Simulation summary

According to r²SCAN+rVV10, Cs2TlP (Imm2, #44) has an electron band mass of 0.84 m0.
According to r2SCAN, Ti2TaNb (Cmcm) has a titanium site moment of 0.77 Bohr magnetons.
According to r2SCAN, Sr3AgAu3 (C2/m, #12) has a mean net atomic charge of Sr from Bader analysis of 1.37 e, a mean net atomic charge of Ag from Bader analysis of -0.46 e and a mean net atomic charge of Au from Bader analysis of -1.22 e.
According to r²SCAN+U, MgVP2O7 (C2, #5) has an antiferromagnetic-to-paramagnetic transition temperature of 5.6 K, a mean-field transition temperature TMF of 8.2 K, a TCW of -2.5 K, a magnon bandwidth W of 1.9 meV, a max. magnon speed of 0.73 km s⁻¹ and a lowest magnon velocity of 0.32 km s⁻¹.